Task: estimate the HSE06-D3(BJ)//r2SCAN+rVV10 result for the reaction HfCl4 → HfCl3* + Cl* (opening one of the surface's Si-O bonds) on Cl-covered α-cristobalite SiO$_2$(101) (Cl coverage 4.9 nm⁻²) (1.63 nm² supercell) (remark: not checked against measurements).
Answer: reaction energy to the adsorbed products, relative to the separated reactants 1.39 eV

Q: What does PBEsol give for the boundary between matrix and twin for (323) twinning in C11b-phase MoSi$_2$ (remark: not checked against measurements)?
A: The work of separation into two free surfaces is 3.71 J m⁻².

Q: What does r2SCAN give for an O atom (bonded to 3 In and 1 Ga; 2.83 Å from the defect) at interstitial H (charge +1; as a hydroxyl; nearest metals Zn at 2.5 Å, Zn at 2.5 Å, In at 2.8 Å, In at 2.8 Å and Ga at 2.9 Å) in amorphous InGaZnO$_4$ with a low mass density of 5.24 g cm⁻³ (remark: such values missed their lab check; a learned potential made the glass; includes a lasting rearrangement of the glass)?
A: The ¹⁷O quadrupole coupling constant (C_Q) is -1.46 MHz and the quadrupolar asymmetry is 0.24.

Q: What does r2SCAN+rVV10 give for the reaction SiH4(g) → SiH3* + H* (dissociative adsorption) at the two atoms of the upper terrace's last dimer (bare Si and bare Si) on otherwise H-passivated Si(001)-2×1 surface with rebonded SB steps (4.73 nm² surface cell) (remark: not checked against measurements)?
A: The adsorption energy before reaction (negative if bound) is -0.23 eV and the energy change on going from the separated reactants to the product is -2.25 eV.